Computed values

DFT (r2SCAN) predicts that CuZnMo2O8 (space group P1) has an electron mass (at 4° from a) of 17 m_e and an electron mass (at 17° from [111]) of 28 m_e.
r²SCAN+rVV10 predicts that C₆H₄N₄S (space group Pbcn, no. 60) has an electron mass (along a) of 2.1 m_e, an electron mass (along c) of 3.2 m_e and an electron mass (along b) of 3.9 m_e.
r²SCAN+U+rVV10 gives potassium lead chromium bromide (KPb₂CrBr₈) (space group P2/m, no. 10) an electron mass (along [101]) of 1.2 m_e and an electron mass (at 3° from [10−1]) of 28 m_e.
r²SCAN+rVV10 gives C₆H₆ClN₃ (space group P2₁/c, no. 14) an electron mass (at 3° from a) of 1.6 m_e, an electron mass (along b) of 12 m_e and an electron mass (at 3° from the normal to the ab plane) of 17 m_e.
r²SCAN+rVV10 predicts that cesium selenide (Cs₂Se₅) (space group P2₁2₁2₁, no. 19) has an electron mass (along c) of 0.70 m_e, an electron mass (along a) of 1.4 m_e and an electron mass (along b) of 3.1 m_e.
r²SCAN+rVV10 gives rubidium sodium vanadium sulfide (RbNa₂VS₄) (space group I4̄2m, no. 121) an electron mass (in the ab plane) of 1.5 m_e and an electron mass (along c) of 1.2 m_e.
DFT (r2SCAN) predicts that MnGa2S4 (space group I-4) has an electron mass (in the ab plane) of 2.3 m_e and an electron mass (along c) of 4.5 m_e.
DFT (r2SCAN) predicts that gamma-Ba₄O₉Ta₂ (space group P6₃/m, no. 176) has an electron mass (in the ab plane) of 1.0 m_e and an electron mass (along c) of 1.0 m_e.